Simulation summary

| crystal | symmetry | system | functional | remark | result |
|---|---|---|---|---|---|
| BN | F-43m | Sc on B's site at the coherent twin boundary on (111), a rotation twin, charge 0 | r2SCAN meta-GGA | - | Bader charge of Sc at the site nearest the fault plane 1.78 e; distance between scandium and its closest atom, for Sc on the site nearest the fault plane 1.876 angstrom; Bader charge on Sc in the bulk-like region far from the fault 1.78 e; distance between Sc and its closest neighboring atom, far from the fault 1.879 angstrom; relaxation volume at a bulk-like site far from the fault plane 13.6 Å3 |
| AsIn | F-43m | Sc_In at the (111) intrinsic stacking fault, defect charge of 0 | r2SCAN (VASP) | - | Bader charge of Sc at the site nearest the fault plane 1.7 e; distance from Sc on the site closest to the fault plane to its nearest As neighbor 2.639 angstrom; off-center displacement of Sc at the site closest to the fault plane 0.02 angstrom; Bader charge on Sc in the bulk-like region far from the fault 1.7 e; minimum Sc–As distance far from the fault plane 2.637 angstrom; off-center displacement of Sc far from the fault 0.00 angstrom |
| cubic Sc2O3 | Ia-3 | vacancy of O next to a vacancy of O, charge 0 | r2SCAN meta-GGA | leaves out electrons in basins with no nucleus | Sc Bader charge averaged over 2 atoms located 3.5 Å from the center of the defect 1.90 e; O Bader charge averaged over 2 atoms located 3.9 Å from the center of the defect -1.40 e; O Bader charge averaged over 2 atoms located 4.0 Å from the center of the defect -1.40 e |
| AsGa | F-43m | scandium on a gallium site at an antiphase domain boundary lying on (110), with an in-plane translation away from the ideal structure, q = 0 | r2SCAN (VASP) | - | Bader charge of Sc at the site nearest the fault plane 1.6 e; distance from Sc on the site closest to the fault plane to its nearest As neighbor 2.583 angstrom; off-center displacement of Sc at the site closest to the fault plane 0.24 angstrom; Bader charge on Sc in the bulk-like region far from the fault 1.6 e; minimum Sc–As distance far from the fault plane 2.591 angstrom; off-center displacement of Sc far from the fault 0.00 angstrom |
| AlRu | Pm-3m | Al-site Sc at the (110) generalized stacking fault, at the energy maximum along the [001] slip path, | r2SCAN meta-GGA | this method probably overstates the magnetism | Bader charge of Sc at the site nearest the fault plane 1.50 e; distance between scandium and its closest atom, for Sc on the site nearest the fault plane 2.499 angstrom; Bader charge on Sc in the bulk-like region far from the fault 1.50 e; distance between Sc and its closest neighboring atom, far from the fault 2.653 angstrom |
| α-cristobalite SiO2(101) with 4.9 single silanols per nm² | - | Sc atom (bonded to 11 C, and to O of the surface) of intact adsorbed ScCp3, coverage 0.61 per nm² | r2SCAN on r2SCAN+rVV10 geometries | partly dissociated, with a bond stretched by over 18% | initial-state Bader charge of Sc (no core hole) 1.80 e; Bader charge of Sc with the core hole (hole charge included) 1.64 e; Bader electron gain ΔN of the adsorbate in response to core ionization (overestimates the transferred charge) 0.09 |
| AlRh | Pm-3m | scandium on an aluminum site at an antiphase domain boundary lying on (110), fault vector 1/2[1-11], slid laterally off the ideal configuration | r2SCAN meta-GGA | - | Bader charge of Sc at the site nearest the fault plane 1.55 e; distance between scandium and its closest atom, for Sc on the site nearest the fault plane 2.595 angstrom; Bader charge on Sc in the bulk-like region far from the fault 1.56 e; distance between Sc and its closest neighboring atom, far from the fault 2.636 angstrom; relaxation volume at a bulk-like site far from the fault plane 6.0 Å3 |
| C | Fd-3m | Sc_C at the (111) intrinsic stacking fault, defect charge of -1 | r2SCAN (VASP) | - | Bader charge of Sc at the site nearest the fault plane 1.5 e; distance from Sc on the site closest to the fault plane to its nearest C neighbor 1.910 angstrom; off-center displacement of Sc at the site closest to the fault plane 0.08 angstrom; Bader charge on Sc in the bulk-like region far from the fault 1.4 e; minimum Sc–C distance far from the fault plane 1.887 angstrom; off-center displacement of Sc far from the fault 0.05 angstrom |